[DFT-PBEsol] α-cristobalite SiO₂(101) surface with 4.9 single silanol groups per nm², band of the bend of OH bonded to Si (one mode per cell) at the reacting site after the step O-H* + HfCp(NMe2)3 → O-Hf(NMe2)3* + CpH, 1.6 nm² cell (remark: such values missed their lab check in r2SCAN+rVV10; the product may have lower forms): harmonic wavenumber = 1305 cm-1